First-principles data

## Ir(CH2CHCH2)(CO)3(ads) on CO-precovered Ir(211) with a CO areal density of 7.7 × 10^14 cm⁻², cell cross-section 1.82 nm^2
rev-vdW-DF2 results
remark: an adsorbed state may be short-lived; it may split as it lands
nearest-neighbor distance from adsorbate Ir to surface Ir: 2.76 angstrom
smallest bond length between C of the adsorbate and Ir of the surface: 1.97 angstrom
smallest bond length between H of the adsorbate and Ir of the surface: 1.86 angstrom
longest intra-adsorbate C-C bond length: 1.48 angstrom
C-H bond length of the adsorbed species: 1.19 angstrom
longest iridium-carbon bond length in the adsorbate: 2.19 angstrom